Calculated properties

| Formula | Space group | Theory | Remark | Result |
|---|---|---|---|---|
| HfWC2 | P-3m1 | DFT (PBE) | - | density of states N(E) averaged over approximately E_F ± 0.2 eV 0.418 states/eV per atom; average v_F 3.934 10⁵ m/s |
| Ga3N2Sb | I-4m2 | DFT (LDA) | - | density of states N(E) averaged over approximately E_F ± 0.2 eV 0.378 states/eV per atom |
| rock-salt ScP | Fm-3m | DFT (PBE) | - | density of states N(E) averaged over approximately E_F ± 0.2 eV 0.124 states/eV per atom; Voigt–Reuss–Hill shear modulus 64.87 GPa; polycrystalline Young's modulus (Hill) 159.6 GPa; stiffness matrix element C11 220.7 GPa; stiffness matrix element C12 37.64 GPa; stiffness matrix element C44 51.38 GPa |
| AuInO2 | P6_3/mmc | DFT (PBEsol) | doubtful | density of states N(E) averaged over approximately E_F ± 0.2 eV 0.065 states/eV per atom |